Computed values

We ran PET-OMAD-S (machine-learned potential) on InK$_2$CsBr$_4$ in No. 139 (remark: doubtful: the cell and its end members may not have kept one structure) and found that its energy of mixing from K3InBr4 and Cs3InBr4 in the I4/mmm structure is 15.39 meV/atom.